Computed values

Fe₃Pd₁₂Ga (space group P4/mmm); r2SCAN; log-log slope of magnetic moment versus volume 0.16; inverse volume compressibility 184 GPa
Zr4Cu2O (space group Fd-3m); r2SCAN; log-log slope of magnetic moment versus volume 2.15; inverse volume compressibility 144 GPa
V₄NiPt₅ (space group P4/mmm); r2SCAN; log-log slope of magnetic moment versus volume 5.97; inverse volume compressibility 223 GPa
Nd3Tl (space group Pm-3m); r2SCAN (remark: 4f moments left out); log-log slope of magnetic moment versus volume 3.93; inverse volume compressibility 42.2 GPa
Heusler Co2MnSi (space group Fm-3m); r2SCAN; log-log slope of magnetic moment versus volume 0.27; inverse volume compressibility 237 GPa
CaLaCo₄P₄ (space group P4/mmm); r2SCAN; log-log slope of magnetic moment versus volume 0.53; inverse volume compressibility 99.5 GPa
Sr₅Au₂Ga (space group I4/mcm); r2SCAN; log-log slope of magnetic moment versus volume -1.39; inverse volume compressibility 29.2 GPa
Ta₄W₃Fe (space group Pmmm); r2SCAN; log-log slope of magnetic moment versus volume 4.22; inverse volume compressibility 241 GPa
CaIn(PO₄)₂ (space group C2/m); r2SCAN; log-log slope of magnetic moment versus volume 0.05; inverse volume compressibility 65.2 GPa
Co₂Ir (space group Cmcm); r2SCAN; log-log slope of magnetic moment versus volume 1.03; inverse volume compressibility 246 GPa
MnFe₄ (space group I4/m); r2SCAN; log-log slope of magnetic moment versus volume 0.50; inverse volume compressibility 149 GPa
HfVAl (space group Imma); r2SCAN; log-log slope of magnetic moment versus volume 2.30; inverse volume compressibility 117 GPa
CoIrAl2 (space group P4/mmm); r2SCAN; log-log slope of magnetic moment versus volume 2.87; inverse volume compressibility 215 GPa
FeRuIrSi (space group F4̄3m); r2SCAN; log-log slope of magnetic moment versus volume 0.29; inverse volume compressibility 268 GPa
Ca₅Al₂Sb (space group I4/mcm); r2SCAN; log-log slope of magnetic moment versus volume -0.04; inverse volume compressibility 32.1 GPa
SrPt2O6 (space group P-31m); r2SCAN; log-log slope of magnetic moment versus volume 0.27; inverse volume compressibility 91.2 GPa